## AgHgIn₆ [P-6m2], biaxially strained by -0.5% in the (0001) plane
PBEsol results
strain along the (0001) plane normal: 0.490 %

## ordered Ge₁.₅Si₁.₅N₄ [R3], [0001]–[11-20] shear strain: +4.5%
PBEsol results
energy relative to the unstrained structure: 6.943 meV atom⁻¹
τ_shear: 4.723 GPa

## KMgYN₂ [P-4m2], external pressure of 3 GPa
HSE06@PBE results
calculated minimum direct energy gap: 2.849 eV

## Rb₂CdHfSe₄ [P-6m2], biaxially strained by -0.75% in the (0001) plane
optB88-vdW results
remark: doubtful
D(E) averaged from about 0.2 eV below to about 0.2 eV above E_F: 0.572 states/eV per atom

## Al₂Cu [P-3m1], biaxially strained by +4.5% in the (11-20) plane
PBEsol results
lowest ω_opt(Γ) (< 0 if imaginary): 128.0 cm⁻¹

## Ga₇BN₈ [Pm]
PET-OMAD-S (machine-learned potential) results
VRH shear modulus G: 114.0 GPa
polycrystalline Young's modulus (Hill): 286.4 GPa
Voigt-Reuss-Hill Poisson ratio ν_VRH: 0.256
empirical Vickers hardness estimate: 17.22 GPa
polycrystalline longitudinal elastic wave velocity v_l: 7.604 km s⁻¹
transverse elastic wave velocity in the polycrystal: 4.355 km s⁻¹

## spinel MgIn₂S₄
PBEsol results
a: 10.76 Å
crystallographic density D_x: 4.079 g/cm3
avg. NN distance r_NN: 2.507 Å
observed: a = 10.708 Å (spinel, inverse spinel), density 4.132 g/cm³ (spinel, X-ray density)

## wurtzite GaSb, external pressure of 2 GPa
LDA results
enthalpy difference with respect to the R-3m structure: -240.0 meV atom⁻¹